{"formula": "CoIn₂", "sg": "Fddd, no. 70", "experiment": "density 8.68 g/cm³ (CuMg2 type)", "xc": "r2SCAN", "density ρ [g/cm3]": 8.64, "energy above the lowest-energy combination of other phases [meV/atom]": 55, "cohesive energy [eV atom⁻¹]": 3.13, "N(E_F) [per eV per atom]": 0.50}
{"formula": "Nb₃Si", "sg": "Cmcm, no. 63", "case": "no spin", "experiment": "Nb3Si (hexagonal): density 7.8 g/cm³", "xc": "r2SCAN", "density ρ [g/cm3]": 7.43, "cohesive energy [eV atom⁻¹]": 6.44, "N(E_F) [per eV per atom]": 0.497}
{"formula": "HgBeSe₂", "sg": "P3, no. 143", "xc": "r2SCAN+rVV10", "density ρ [g/cm3]": 6.74, "energy above the lowest-energy combination of other phases [meV/atom]": 56, "cohesive energy [eV atom⁻¹]": 3.05, "N(E_F) [per eV per atom]": 0.01}
{"formula": "WMo₂N₃", "sg": "P4/mmm, no. 123", "xc": "r2SCAN", "density ρ [g/cm3]": 10.09, "energy above the lowest-energy combination of other phases [meV/atom]": 72, "cohesive energy [eV atom⁻¹]": 6.06, "N(E_F) [per eV per atom]": 0.34}
{"formula": "GaTiN₂", "sg": "P6₃/mmc, no. 194", "xc": "r2SCAN", "density ρ [g/cm3]": 4.92, "energy above the lowest-energy combination of other phases [meV/atom]": 233, "cohesive energy [eV atom⁻¹]": 5.34}
{"formula": "Sr₅CoP₄", "sg": "Cmcm, no. 63", "xc": "r2SCAN", "density ρ [g/cm3]": 3.30, "energy above the lowest-energy combination of other phases [meV/atom]": 78, "cohesive energy [eV atom⁻¹]": 3.80}
{"formula": "Ti₂Co₃RhIn₂", "sg": "Pn3̄m, no. 224", "xc": "PBEsol", "density ρ [g/cm3]": 8.97, "energy above the lowest-energy combination of other phases [meV/atom]": 31, "N(E_F) [per eV per atom]": 0.41}
{"formula": "Mo3Mn", "sg": "P4/mmm", "xc": "r2SCAN", "density ρ [g/cm3]": 9.49, "energy above the lowest-energy combination of other phases [meV/atom]": 117, "cohesive energy [eV atom⁻¹]": 4.91, "N(E_F) [per eV per atom]": 0.80}